Calculated properties

## Li2CoIn8 (P4/mmm), (101) surface
r2SCAN meta-GGA results
surface energy: 0.61 J m-2

## ZrAuGa (#187), gap: HSE06
Meep, on r²SCAN results
reticle-induced offset in best focus between two pitches: 8.3 nm
contrast for dense lines and spaces on the mask: 93.0 %

## InAlO$_3$ (#194)
HSE06 hybrid DFT results
computed minimum direct band gap: 4.39 eV
bandgap calculated with spin–orbit coupling (SOC): 4.06 eV

## Nb$_2$CAs MAX phase
r²SCAN+rVV10 results
net magnetic moment μ: 0.00 Bohr magnetons per atom

## Y$_3$AlO (#221)
r²SCAN, with independent particles results
imaginary refractive index k of the film at 365 nm: 2.19
real part of the film's complex refractive index at 365 nm: 1.69

## Zr$_4$CuGe (#97)
r2SCAN meta-GGA results
density ρ: 7.06 g/cm3
E$_{hull}$ (compound itself excluded from the hull): 28 meV per atom
cohesive energy E$_c$: 5.53 eV per atom
D(E$_F$): 1.22 per eV per atom

## NiAs-type rhodium monotelluride
r²SCAN+rVV10 results
plasma frequency along the a axis: 5.20 eV
plasma frequency along the b axis: 5.20 eV
plasma frequency along the c axis: 6.46 eV
maximum directional plasma frequency ω$_p$,max: 6.46 eV

## Y6Co2In (Immm)
r2SCAN meta-GGA results
compression modulus: 54 GPa

## Tl3TaSe4 (I-43m)
r²SCAN+rVV10 results
modulus of elasticity in shear: 8 GPa
modulus of elasticity in tension: 21 GPa

## SmMnSi (#129)
r2SCAN meta-GGA results
compression modulus: 81 GPa

## silicon monotelluride (#160), (01$\bar{1}$5) surface
r²SCAN+D4 results
surface energy: 0.36 J m-2

## Sc$_2$TcSi$_2$ (#12)
r2SCAN meta-GGA results
density ρ: 4.63 g/cm3
E$_{hull}$ (compound itself excluded from the hull): 16 meV per atom
cohesive energy E$_c$: 5.53 eV per atom
D(E$_F$): 0.45 per eV per atom

## Ta2N (P-31m), (10-11) surface
r2SCAN meta-GGA results
surface energy: 2.94 J m-2

## Ca$_2$TmTaO$_6$ (#44)
HSE06 with independent particles, at long wavelengths results
static birefringence Δn (HSE06, IPA): 0.009
n(0) (HSE06, IPA): 1.88

## CaY$_2$Te$_4$ (#10), (10$\bar{1}$) surface
r2SCAN meta-GGA results
surface energy: 0.40 J m-2

## Mn3Sn (Fm-3m), (210) surface
r2SCAN meta-GGA results
remark: perhaps lowered by a distortion
surface energy: 1.13 J m-2

## Ag$_2$MgSnS$_4$ (#111), (001) surface
r²SCAN+rVV10 results
IP: 5.53 eV

## LiCaSb (Pnma)
r²SCANh results
static k value: 16.1

## FeCo5 (P-3m1)
r2SCAN meta-GGA results
compression modulus: 204 GPa

## CsLiZnTe$_2$ (#119)
Boltzmann equation in r²SCAN+rVV10 results
Wigner coherence term as a fraction of the total lattice thermal conductivity at 300 K (r2SCAN, Boltzmann transport): 3.00 %
r2SCAN Boltzmann-transport lattice thermal conductivity anisotropy (highest/lowest direction) at 300 K: 1.69
r2SCAN BTE phonon thermal conductivity κ$_{ph}$ in the direction of poorest heat conduction at 300 K: 1.25 W m-1 K-1
⟨Γ/ω⟩ (phonon BTE, r2SCAN, 300 K): 1.80 %
isotropically averaged lattice contribution to the thermal conductivity at 300 K (vdW-corrected r2SCAN): 1.83 W m-1 K-1

## ordered CdTe$_{0.25}$S$_{0.75}$ (#215)
r2SCAN meta-GGA results
ε$_∞$ (r2SCAN): 6.11

## Cd$_2$GeTe$_4$ (#82)
r²SCAN+rVV10 results
density ρ: 5.84 g/cm3
E$_{hull}$ (compound itself excluded from the hull): 5 meV per atom
cohesive energy E$_c$: 2.70 eV per atom

## WC-type molybdenum monocarbide
r²SCAN, harmonic results
maximum phonon wavenumber at the r2SCAN level: 721 cm-1
r2SCAN frequency of the softest cell-doubling mode (imaginary shown as negative): 218 cm-1
upper-to-lower edge frequency ratio of the lowest phonon band gap (r2SCAN, 1 if no gap): 1.31
harmonic ρc_v(298 K) from r2SCAN: 2.768 MJ/(m³·K)

## MgSnP2 (I-42d)
HSEsol results
computed band gap: 2.15 eV